crystal & space group & system & theory & result \\
\hline
AgAuICl & Cm, #8 & - & SevenNet-0 (machine-learned potential) & lowest optical phonon frequency at Γ (imaginary shown as negative) 25.56 cm⁻¹ \\
MgCd₂PClI₂ & Pm, #6 & - & r²SCAN & lowest optical phonon frequency at Γ (imaginary shown as negative) 27.97 cm⁻¹; one-third of the trace of the high-frequency dielectric tensor 4.413; n_∞ (orientational average) 2.101 \\
Sr₂Bi₂S₇ & Imma, #74 & - & SevenNet-0 (machine-learned potential) & lowest optical phonon frequency at Γ (imaginary shown as negative) -157.3 cm⁻¹ \\
α-NO₂ & - & - & rev-vdW-DF2 & lowest optical phonon frequency at Γ (imaginary shown as negative) 58.68 cm⁻¹ \\
LuPd₄In & F4̄3m, #216 & constrained to the LuCu₄In lattice & GGA-PBEsol & lowest optical phonon frequency at Γ (imaginary shown as negative) -76.39 cm⁻¹ \\
L12 CrPt3 & Pm-3m & - & optB88-vdW & lowest optical phonon frequency at Γ (imaginary shown as negative) 112.8 cm⁻¹ \\
K₂GeBr₄ & C2/m, #12 & - & r²SCAN & lowest optical phonon frequency at Γ (imaginary shown as negative) -71.48 cm⁻¹; one-third of the trace of the high-frequency dielectric tensor 3.727; n_∞ (orientational average) 1.931 \\
ordered Si₀.₅Ge₀.₅ & P3m1, #156 & at 6 gigapascals & r²SCAN & lowest optical phonon frequency at Γ (imaginary shown as negative) 60.36 cm⁻¹ \\
BVO₄ & I4₁/amd, #141 & - & PET-MAD-S 1.6 (machine-learned potential) & lowest optical phonon frequency at Γ (imaginary shown as negative) 172.0 cm⁻¹; orientation-averaged phonon thermal conductivity at 300 K 36.74 W m⁻¹ K⁻¹; in-plane (⊥ c) lattice thermal conductivity at 300 K 31.98 W m⁻¹ K⁻¹; c-axis component of the lattice thermal conductivity tensor at 300 K 46.26 W m⁻¹ K⁻¹; isotopically pure lattice thermal conductivity κ_pure at 300 K, averaged over x, y and z 36.98 W m⁻¹ K⁻¹ \\
In3Al2P2Sb3 & R3m & +3% biaxial strain in the (0001) plane, other dimensions held & GGA-PBEsol & lowest optical phonon frequency at Γ (imaginary shown as negative) 30.60 cm⁻¹ \\
SrZn₂ & P6/mmm, #191 & - & r²SCAN & lowest optical phonon frequency at Γ (imaginary shown as negative) 112.8 cm⁻¹ \\
Na2GeN2 & I4/mmm & +1.5% biaxial strain in the (100) plane, other dimensions held & SOGGA & lowest optical phonon frequency at Γ (imaginary shown as negative) 102.4 cm⁻¹ \\